Calculated properties

NbScO<sub>4</sub> (I4<sub>1</sub>/a) | PET-OMAD-S (machine-learned potential) | energy relative to the P2/c structure 25.25 meV/atom